DFT results

compound, symmetry, method, result
CsAlPo₂, "C2/c, No. 15", r2SCAN shifted to the HSE06 gap+SOC, index of refraction at 589 nm along a principal axis tilted 36° from a 2.85; nb(589 nm) 3.07; refractive index at 589 nm at 11° to the c axis 3.16
tavorite LiFe(PO₄)(OH), -, r2SCAN+U, average volume of lithium atoms by Bader partitioning 3.1 Å³; average volume of iron atoms by Bader partitioning 7.5 Å³; average volume of hydrogen atoms by Bader partitioning 1.8 Å³; average volume of phosphorus atoms by Bader partitioning 2.7 Å³; average volume of oxygen atoms by Bader partitioning 14.5 Å³